Simulation summary

We ran rev-vdW-DF2 on the reaction Ru(Me-amd)2* + O* → Ru(Me-amd)* + CH3NC(CH3)(O)NCH3* on Ru(10-15) (Me-amd: N,N'-dimethylacetamidinate) (remark: this method missed its lab check; the saddle is only one stage's, and another may be higher; the barrier may be too low, as DFT didn't follow the whole path; the barrier may be far too high, as the path may not begin at the reactant's lowest pose; DFT didn't follow the whole path) and found that its activation energy relative to the separately adsorbed reactants is 2.10 eV.